DFT results

1. amorphous In-Ga-Zn-O (In:Ga:Zn = 1:3:6), Zn atom (bonded to 6 O at 2.08 to 2.46 Å), defect-free quenched configuration #6: LAK on r2SCAN geometries (remark: such values missed their lab check; a learned potential made the glass) quadrupole coupling C_Q of ⁶⁷Zn -14.8 MHz
2. amorphous In-Zn mixed oxide with a molar In-to-Zn ratio of 1:2, Zn atom (with a share of the trapped electrons; neighbours O at 1.96, 1.99 and 2.00 Å; nearest metal Zn at 2.72 Å; 3.24 Å from the defect) at an O vacancy holding one H (charge -1; as H on metal; the missing O was bonded to 2 In and 2 Zn; nearest metals Zn at 1.9 Å, In at 2.1 Å, In at 2.3 Å, Zn at 2.7 Å and Zn at 3.2 Å): HSE06 on r2SCAN geometries (remark: such values missed their lab check; a learned potential made the glass; it may ionize in a larger cell; metals trap two of the electrons, and in HSE06 such forms are almost never as stable as charge +1) quadrupole coupling C_Q of ⁶⁷Zn -7.0 MHz, field-gradient asymmetry η 0.33
3. a-InGaZnO4 model prepared by cooling at 3 K/ps, Zn atom (with a share of the trapped electrons; neighbours O at 1.96, 2.21 and 2.31 Å; nearest metal Zn at 2.53 Å; 1.57 Å from the defect) at an O vacancy with one H 3.4 Å away (charge -1; as H on metal; the missing O was bonded to 2 Ga and 2 Zn; the metals nearest to the vacant site are Zn at 1.3 Å, Zn at 1.6 Å, Ga at 2.3 Å, In at 2.8 Å and Ga at 3.2 Å): r2SCAN meta-GGA (remark: such values missed their lab check; a learned potential made the glass; it may ionize in a larger cell; metals trap two of the electrons, and in HSE06 such forms are almost never as stable as charge +1) quadrupole coupling C_Q of ⁶⁷Zn -29.3 MHz, field-gradient asymmetry η 0.21
4. amorphous Ga-Zn mixed oxide with a molar Ga-to-Zn ratio of 1:5, Zn atom (neighbours O at 1.92 and 2.05 Å; H at 1.77 Å; nearest metal Zn at 2.35 Å; 1.53 Å from the defect) at an O vacancy with one H 2.6 Å away (charge -1; as H on metal; the missing O was bonded to 1 Ga and 2 Zn; the metals nearest to the vacant site are Zn at 1.4 Å, Zn at 1.5 Å, Zn at 1.8 Å, Ga at 2.5 Å and Zn at 2.9 Å): r2SCAN meta-GGA (remark: such values missed their lab check; a learned potential made the glass; it may ionize in a larger cell; metals trap two of the electrons, and in HSE06 such forms are almost never as stable as charge +1; the sign means little, as η is near 1) quadrupole coupling C_Q of ⁶⁷Zn -19.5 MHz, field-gradient asymmetry η 0.92
5. amorphous In-Ga-Zn oxide (In:Ga:Zn = 3:2:1), Zn atom (bonded to 4 O; to 5 O without the defect; 3.97 Å from the defect) at interstitial H (charge -1; as H on metal; nearest metals Zn at 1.7 Å, In at 1.8 Å, In at 2.6 Å, In at 3.3 Å and Ga at 3.7 Å): HSE06 on r2SCAN geometries (remark: such values missed their lab check; a learned potential made the glass; usually not the lowest form at this charge) quadrupole coupling C_Q of ⁶⁷Zn 47.0 MHz
6. amorphous In-Ga-Zn-O (In:Ga:Zn = 1:3:2), Zn atom (bonded to 3 O; to 4 O without the defect; 1.84 Å from the defect) at an O vacancy (charge 0; the missing O was bonded to 1 In and 2 Zn; nearest metals Zn at 1.8 Å, In at 1.8 Å, Zn at 1.8 Å, In at 3.4 Å and In at 3.4 Å): r2SCAN meta-GGA (remark: such values missed their lab check; a learned potential made the glass) quadrupole coupling C_Q of ⁶⁷Zn 14.9 MHz, field-gradient asymmetry η 0.59
7. amorphous Ga-Zn mixed oxide with a molar Ga-to-Zn ratio of 1:2, Zn atom (bonded to 3 O; to 4 O without the defect; 2.80 Å from the defect) at an O vacancy holding two H (charge +2; as one H on metal and a hydroxyl; the missing O was bonded to 1 Ga and 3 Zn; nearest metals Ga at 1.7 Å, Zn at 2.3 Å, Zn at 2.8 Å, Zn at 3.0 Å and Zn at 3.4 Å): HSE06 on r2SCAN geometries (remark: such values missed their lab check; a learned potential made the glass) quadrupole coupling C_Q of ⁶⁷Zn 50.0 MHz
8. amorphous In-Zn oxide (In:Zn = 1:3), Zn atom (bonded to 4 O at 1.96 to 2.05 Å), defect-free, quenched sample 6: r2SCAN with semicore states (remark: such values missed their lab check; a learned potential made the glass) quadrupole coupling C_Q of ⁶⁷Zn 15.7 MHz
9. amorphous In-Ga-Zn oxide (In:Ga:Zn = 2:1:3), Zn atom (bonded to 5 O; 2.53 Å from the defect) at interstitial H (charge -1; as a hydroxyl; nearest metals In at 2.3 Å, In at 2.5 Å, Zn at 2.5 Å, Zn at 2.6 Å and Zn at 2.7 Å): r2SCAN meta-GGA (remark: such values missed their lab check; a learned potential made the glass; metals trap two of the electrons, and in HSE06 such forms are almost never as stable as charge +1) quadrupole coupling C_Q of ⁶⁷Zn 12.5 MHz, field-gradient asymmetry η 0.48
10. amorphous In-Ga-Zn-O (In:Ga:Zn = 3:1:2), Zn atom (bonded to 5 O; 3.74 Å from the defect) at an O vacancy (charge 0; the missing O was bonded to 4 In; nearest metals In at 2.0 Å, In at 2.1 Å, In at 2.2 Å, In at 2.6 Å and Ga at 3.5 Å): r2SCAN meta-GGA (remark: such values missed their lab check; a learned potential made the glass; includes a lasting rearrangement of the glass) quadrupole coupling C_Q of ⁶⁷Zn 17.4 MHz, field-gradient asymmetry η 0.76
11. amorphous In-Zn mixed oxide with a molar In-to-Zn ratio of 2:1, Zn atom (bonded to 4 O; to 5 O without the defect; 2.36 Å from the defect) at an O vacancy holding one H (charge +1; as H on metal; the missing O was bonded to 3 In and 1 Zn; nearest metals In at 2.1 Å, Zn at 2.4 Å, In at 2.6 Å, In at 2.7 Å and In at 3.0 Å): LAK on r2SCAN geometries (remark: such values missed their lab check; a learned potential made the glass; includes a lasting rearrangement of the glass) quadrupole coupling C_Q of ⁶⁷Zn 31.7 MHz
12. amorphous In-Ga-Zn-O (In:Ga:Zn = 1:1:4), Zn atom (bonded to 4 O; 3.23 Å from the defect) at an O vacancy holding one H (charge -1; as H on metal; the missing O was bonded to 1 In and 2 Zn; nearest metals Zn at 1.6 Å, Zn at 1.8 Å, In at 1.8 Å, In at 2.8 Å and Zn at 2.8 Å): r2SCAN meta-GGA (remark: such values missed their lab check; a learned potential made the glass; metals trap two of the electrons, and in HSE06 such forms are almost never as stable as charge +1; the sign means little, as η is near 1) quadrupole coupling C_Q of ⁶⁷Zn 19.7 MHz, field-gradient asymmetry η 0.99
13. amorphous In-Ga-Zn-O (In:Ga:Zn = 4:1:1), Zn atom (bonded to 4 O at 1.95 to 2.07 Å), defect-free quenched configuration #5: LAK on r2SCAN geometries (remark: such values missed their lab check; a learned potential made the glass) quadrupole coupling C_Q of ⁶⁷Zn 27.3 MHz
14. amorphous In-Zn mixed oxide with a molar In-to-Zn ratio of 1:5, Zn atom (with a share of the trapped electrons; neighbours O at 1.98, 2.00 and 2.18 Å; nearest metal Zn at 2.46 Å; 1.67 Å from the defect) at an O vacancy (charge 0; the missing O was bonded to 4 Zn; nearest metals Zn at 1.7 Å, Zn at 1.7 Å, Zn at 1.8 Å, Zn at 2.4 Å and Zn at 3.2 Å): LAK on r2SCAN geometries (remark: such values missed their lab check; a learned potential made the glass) quadrupole coupling C_Q of ⁶⁷Zn 20.0 MHz, field-gradient asymmetry η 0.46
15. amorphous In-Zn mixed oxide with a molar In-to-Zn ratio of 1:1, Zn atom (neighbours O at 1.89, 2.00, 2.00 and 2.03 Å; nearest metal In at 3.01 Å; 2.49 Å from the defect) at interstitial H (charge +1; as a hydroxyl; nearest metals Zn at 2.5 Å, Zn at 2.5 Å, In at 2.7 Å, In at 3.0 Å and In at 3.0 Å): HSE06 on r2SCAN geometries (remark: such values missed their lab check; a learned potential made the glass) quadrupole coupling C_Q of ⁶⁷Zn -22.4 MHz, field-gradient asymmetry η 0.31
16. amorphous In-Ga-Zn oxide (In:Ga:Zn = 3:1:1), Zn atom (bonded to 4 O; 3.99 Å from the defect) at an O vacancy (charge +2; the missing O was bonded to 1 In and 2 Ga; nearest metals Ga at 2.1 Å, Ga at 2.2 Å, In at 2.8 Å, In at 3.4 Å and In at 3.5 Å): HSE06 on r2SCAN geometries (remark: such values missed their lab check; a learned potential made the glass) quadrupole coupling C_Q of ⁶⁷Zn -11.5 MHz
17. amorphous In-Ga-Zn oxide (In:Ga:Zn = 1:4:1), Zn atom (bonded to 3 O at 1.91 to 1.93 Å), defect-free, quenched sample 4: r2SCAN with semicore states (remark: such values missed their lab check; a learned potential made the glass) quadrupole coupling C_Q of ⁶⁷Zn 50.5 MHz
18. amorphous In-Ga-Zn-O (In:Ga:Zn = 5:1:3), Zn atom (bonded to 4 O; 4.00 Å from the defect) at an O vacancy holding one H (charge +1; as H on metal; the missing O was bonded to 3 In and 1 Zn; nearest metals Zn at 1.9 Å, In at 2.1 Å, In at 2.2 Å, In at 2.8 Å and Zn at 3.0 Å): LAK on r2SCAN geometries (remark: such values missed their lab check; a learned potential made the glass) quadrupole coupling C_Q of ⁶⁷Zn 33.2 MHz
19. amorphous Ga-Zn mixed oxide with a molar Ga-to-Zn ratio of 2:1, Zn atom (bonded to 5 O; to 6 O without the defect; 3.55 Å from the defect) at interstitial H (charge +1; as a hydroxyl; nearest metals Ga at 2.4 Å, Ga at 2.5 Å, Zn at 2.5 Å, Ga at 2.6 Å and Ga at 3.4 Å): r2SCAN meta-GGA (remark: such values missed their lab check; a learned potential made the glass; includes a lasting rearrangement of the glass) quadrupole coupling C_Q of ⁶⁷Zn -20.7 MHz, field-gradient asymmetry η 0.72
20. amorphous In-Zn mixed oxide with a molar In-to-Zn ratio of 5:1, Zn atom (bonded to 4 O; 2.66 Å from the defect) at interstitial H (charge -1; as H on metal; nearest metals In at 1.9 Å, In at 2.0 Å, Zn at 2.7 Å, In at 3.2 Å and In at 3.4 Å): LAK on r2SCAN geometries (remark: such values missed their lab check; a learned potential made the glass; usually not the lowest form at this charge) quadrupole coupling C_Q of ⁶⁷Zn -13.6 MHz
21. amorphous Ga-Zn oxide (Ga:Zn = 1:1), Zn atom (bonded to 4 O; 2.35 Å from the defect) at interstitial H (charge +1; as a hydroxyl; nearest metals Ga at 2.3 Å, Ga at 2.3 Å, Zn at 2.4 Å, Ga at 2.7 Å and Zn at 3.0 Å): HSE06 on r2SCAN geometries (remark: such values missed their lab check; a learned potential made the glass; includes a lasting rearrangement of the glass; the sign means little, as η is near 1) quadrupole coupling C_Q of ⁶⁷Zn 14.3 MHz
22. amorphous Ga-Zn mixed oxide with a molar Ga-to-Zn ratio of 5:1, Zn atom (bonded to 4 O at 1.90 to 2.01 Å), defect-free quenched configuration #3: r2SCAN with semicore states (remark: such values missed their lab check; a learned potential made the glass) quadrupole coupling C_Q of ⁶⁷Zn 24.1 MHz